HSE06 gives a Ga vacancy near the interface of SiO2 on GaN(1-100) (6.2 Å into the GaN from interface 2, at a site bonded to 4 N) (remark: one site in one model; this method missed its lab check) an isotropic N-14 hyperfine coupling of the atom with the most spin (charge state 0) of 13.2 MHz.